{"formula": "HfMn2Cu", "sg": "P4/mmm", "xc": "WC", "V/N [Å3/atom]": 14}